Formula; Symmetry; Case; Method; Remark; Mean Fermi velocity [×10⁵ m/s]
Y3Os8B6; Fmmm; r2SCAN structure, axes a < b < c; DFT (PBEsol); -; 2.85
HgPt2Se3; P-3m1; r2SCAN structure; LAK; -; 5.34
WP2; Cmc21, No. 36; r2SCAN-relaxed structure, a < c < b; hybrid DFT (HSE06); -; 4.91
LaCoSi3; I4mm; r2SCAN structure; DFT (PBEsol); -; 4.95
Ba2Cu3P4; Ibam, No. 72; structure optimized with r2SCAN, axes chosen so that b > a > c; hybrid DFT (HSE06); -; 5.75
CoBe12; I4/mmm, No. 139; at the r2SCAN equilibrium geometry; DFT (r2SCAN); -; 5.92
YCuAl; P-62m, No. 189; at the r2SCAN equilibrium geometry; r2SCAN + spin-orbit coupling; -; 4.46
Chevrel-phase TlMo6Se8; -; at the r2SCAN equilibrium geometry; hybrid DFT (HSE06); -; 2.13
D019 Al3Y; P63/mmc, No. 194; at the r2SCAN equilibrium geometry; hybrid DFT (HSE06); -; 7.85
Sr3Ir4Sn4; I-43m, No. 217; at the r2SCAN equilibrium geometry; hybrid DFT (HSE06); -; 3.09
CsHg; P-1, No. 2; r2SCAN-optimized geometry with lattice parameters a < b < c; DFT (r2SCAN); -; 3.24
Sc3NiC4; Immm, No. 71; r2SCAN-optimized geometry with lattice parameters a < b < c; DFT (r2SCAN); -; 3.97
Sc2Ni2In; P4/mbm, No. 127; at the r2SCAN equilibrium geometry; DFT (PBEsol); -; 4.00
YPd5Al2; I4/mmm, No. 139; at the r2SCAN equilibrium geometry; r2SCAN + spin-orbit coupling; -; 6.99
Mo3Te4; R-3; r2SCAN structure; hybrid DFT (HSE06); "its Fermi surface is small, so slight doping could change this greatly; this method found a gap on its coarse mesh, which may be false"; 2.70
antiperovskite La3AlC; -; at the r2SCAN equilibrium geometry; LAK; -; 2.93